| Crystal | Space group | Theory | Bulk modulus [GPa] |
|---|---|---|---|
| Cd<sub>3</sub>HgSe<sub>3</sub>Te | P3m1, No. 156 | PBEsol | 49 |